First-principles data

beta-Si3N4 (P63/m), vacancy of N next to interstitial H, charge -3, spin 1/2, on the N site with 3 Si at a mean 1.74 Å, about Cs symmetry, nucleus: N with 3 Si at 1.68 to 1.96 Å, 1.96 Å from the atom with the most spin, mean of 2 alike by DD-PBE0 on HSE06 geometries => a_iso(¹⁴N) 10.9 MHz, nitrogen-14 anisotropic hyperfine parameter (A∥ − a)/2 0.97 MHz, C_Q(¹⁴N) -2.00 MHz, integrated spin magnetization in the atom's Voronoi volume 0.023 electrons
bixbyite indium sesquioxide (Ia-3), Si_In-N_O pair, charge +1, spin 1/2, on the In site with 6 O at a mean 2.19 Å, about C1 symmetry, nucleus: N with 3 In at 2.08 to 2.14 Å, part of the defect and with the most spin by PBEsol on HSE06 geometries (remark: this charge is never the stable one) => a_iso(¹⁴N) 24.6 MHz, nitrogen-14 anisotropic hyperfine parameter (A∥ − a)/2 37.0 MHz, C_Q(¹⁴N) 3.80 MHz, integrated spin magnetization in the atom's Voronoi volume 0.841 electrons
aluminium nitride, Alᵢ, charge +2, spin 1/2, about C3v symmetry, nucleus: N with 4 Al at 1.88 to 1.90 Å, 2.71 Å from the atom with the most spin, mean of 3 alike by DD-PBE0 on HSE06 geometries (remark: this charge is never the stable one) => a_iso(¹⁴N) 31.4 MHz, nitrogen-14 anisotropic hyperfine parameter (A∥ − a)/2 3.75 MHz, integrated spin magnetization in the atom's Voronoi volume 0.085 electrons
sinoite (disilicon dinitride oxide), N_O, charge +1, spin 1, about Cs symmetry, nucleus: N with 3 Si at 1.69 to 1.74 Å, 2.73 Å from the atom with the most spin, mean of 2 alike by r2SCAN on HSE06 geometries (remark: HSE06, which gave the structure, may spread the hole too far; in a test radical the isotropic part was over 25% off the all-electron value) => a_iso(¹⁴N) 4.83 MHz, nitrogen-14 anisotropic hyperfine parameter (A∥ − a)/2 2.84 MHz